BaLaCuSe$_{3}$ (Pnma) | DFT-r2SCAN | ε$_{∞}$ (r2SCAN) 6.49
HfTaV4 (F-43m) | r²SCAN, harmonic | r2SCAN wavenumber of the lowest Γ-point optical phonon (negative when imaginary) 105 1/cm | max. phonon frequency at q = 0 (r2SCAN, without NAC) 311 1/cm | min. cell-doubling phonon freq. (r2SCAN, imaginary as negative) 21 1/cm | highest r2SCAN phonon frequency 311 1/cm